{"formula": "orthorhombic strontium pyrophosphate", "sg": "Pnma", "case": "conduction electrons", "xc": "r2SCAN + spin-orbit coupling", "Seebeck coefficient at 900 K and a carrier concentration of 1e+18 cm⁻³ [uV/K]": -553, "Seebeck coefficient at 900 K and a carrier concentration of 1e+19 cm⁻³ [uV/K]": -356, "Seebeck coefficient at 900 K and a carrier concentration of 1e+20 cm⁻³ [uV/K]": -171}
{"formula": "rhombohedral BaMg2(AsO4)2", "sg": "R-3", "case": "p-type carriers", "xc": "HSE06 + spin-orbit coupling", "(PF/τ)_max (300 K) [×10¹⁰ W/(m K² s)]": 13, "(PF/τ)_max (600 K) [×10¹⁰ W/(m K² s)]": 22, "(PF/τ)_max (900 K) [×10¹⁰ W/(m K² s)]": 23}
{"formula": "orthorhombic niobium oxytrifluoride", "sg": "Cmcm", "case": "conduction electrons", "xc": "HSE06 + spin-orbit coupling", "Seebeck coefficient at 600 K and a carrier concentration of 1e+18 cm⁻³ [uV/K]": -638, "Seebeck coefficient at 600 K and a carrier concentration of 1e+19 cm⁻³ [uV/K]": -440, "Seebeck coefficient at 600 K and a carrier concentration of 1e+20 cm⁻³ [uV/K]": -242, "Seebeck coefficient at 600 K and a carrier concentration of 1e+21 cm⁻³ [uV/K]": -64}
{"formula": "benitoite-type TlGe3TaO9", "xc": "r2SCAN meta-GGA", "band center of the strongest IR absorption [1/cm]": 732, "IR intensity of the most intense mode [km/mol]": 3772, "infrared intensity sum [km/mol]": 12616, "frequency of the highest polar LO mode [1/cm]": 930}
{"formula": "tetragonal AgAl5Se8", "sg": "P-42m", "xc": "r2SCAN+rVV10 and r2SCAN", "remark": "signs depend on the cell's orientation", "d14 [pC/N]": -5.0, "d36 [pC/N]": -4.1}
{"formula": "orthorhombic Ag2HgGeO4", "sg": "Fmm2", "xc": "r2SCAN meta-GGA", "remark": "has imaginary modes; without LO-TO splitting", "highest optical phonon frequency at Γ [1/cm]": 733}
{"formula": "orthorhombic Ba2ScAlTe5", "sg": "Cmc21", "xc": "r2SCAN+rVV10 and r2SCAN", "piezoelectric stress coefficient e_33 maximized over crystal orientation [C/m²]": 0.14, "absolute hydrostatic piezoelectric constant d_h [pC/N]": 4.2, "square of the maximum thickness-mode electromechanical coupling factor [%]": 0.3, "maximum effective transverse piezoelectric stress constant of a clamped thin film [C/m²]": 0.44, "(e_31,f²/ε)_max [GPa]": 1.5}
{"formula": "MnAlSi", "sg": "Pnma", "xc": "r2SCAN + spin-orbit coupling", "remark": "The undoped crystal's own electrons and holes change the coefficient by 10 μV/K or more up to 10¹⁸ per cm³ at 600 K and up to 10¹⁹ at 900 K, and the second set's often at heavier doping and lower temperature too. Those values, of which some even have their sign reversed, hang on the gap, and on giving electrons and holes the same relaxation time", "ratio of electrical conductivity to relaxation time at 600 K without doping [×10¹⁸ per Ω m s]": 0.0064, "ratio of electrical conductivity to relaxation time at 900 K without doping [×10¹⁸ per Ω m s]": 0.16}